Computed values

When the (001) Au1 Fe2 Mn1 N1 surface [P4/mmm] (terminated by Fe$_2$N over MnAu) is calculated with DFT (r2SCAN), the work function φ is 4.02 eV. We ran r²SCAN+rVV10 on the (110) Ga1 In3 Sb4 surface [I$\bar{4}$2m] (terminated by Sb over 2 In and, on the other side, terminated by InGaSb$_2$ over Sb) and found that its mean surface energy γ is 0.58 J m-2 and its average tensile surface stress (τ$_{11}$ + τ$_{22}$)/2 is 0.4 N/m.